DFT results

PBEsol on HSE06 geometries gives F at an interstitial site complexed with C at an interstitial site (F_i–C_i) in diamond cubic Si (charge 0, spin 1/2, about Cs symmetry, nucleus: Si with 1 C at 1.85 Å and 3 Si at 2.34 to 2.46 Å, 1.85 Å from the atom with the most spin) (remark: sensitive to the k-mesh; the isotropic part lacks core polarization) an A_iso(²⁹Si) of 14.1 MHz and an anisotropic part b of the silicon-29 hyperfine interaction (where A∥ = a + 2b) of 0.37 MHz.
PBEsol on HSE06 geometries gives the C vacancy complexed with an O substitutional on C (V_C–O_C) in 4H-SiC (4H polytype, charge -1, spin 1/2, on the hexagonal site of C and the quasi-cubic site of C, about Cs symmetry, nucleus: Si with 4 C at 1.88 to 1.92 Å, 4.15 Å from the atom with the most spin) (remark: the isotropic part lacks core polarization) an A_iso(²⁹Si) of -26.0 MHz and an anisotropic part b of the silicon-29 hyperfine interaction (where A∥ = a + 2b) of -0.15 MHz.
r²SCAN on HSE06 geometries gives H at an interstitial site complexed with H at an interstitial site (H_i–H_i) in beta-Si3N4 (space group P6_3/m, hexagonal) (charge -1, spin 1/2, about Cs symmetry, nucleus: Si with 4 N at 1.74 to 1.85 Å, with the most spin, mean of 2 alike) (remark: this charge is never the stable one; the isotropic part lacks core polarization) an A_iso(²⁹Si) of -90.5 MHz and an anisotropic part b of the silicon-29 hyperfine interaction (where A∥ = a + 2b) of -24.2 MHz.
r²SCAN on HSE06 geometries gives the N vacancy complexed with a C substitutional on N (V_N–C_N) in sinoite (Si2N2O) (charge -1, spin 1/2, about C1 symmetry, nucleus: Si with 1 O at 1.62 Å and 3 N at 1.70 to 1.72 Å, 2.95 Å from the atom with the most spin) (remark: the isotropic part lacks core polarization) an A_iso(²⁹Si) of -34.5 MHz and an anisotropic part b of the silicon-29 hyperfine interaction (where A∥ = a + 2b) of -2.36 MHz.
PBEsol on HSE06 geometries gives a Mg substitutional on Si complexed with a B substitutional on Si (Mg_Si–B_Si) in alpha-quartz SiO2 (charge -2, spin 1/2, about C1 symmetry, nucleus: Si with 4 O at 1.59 to 1.62 Å, 3.48 Å from the atom with the most spin) (remark: the isotropic part lacks core polarization) an A_iso(²⁹Si) of 3.83 MHz and an anisotropic part b of the silicon-29 hyperfine interaction (where A∥ = a + 2b) of -0.49 MHz.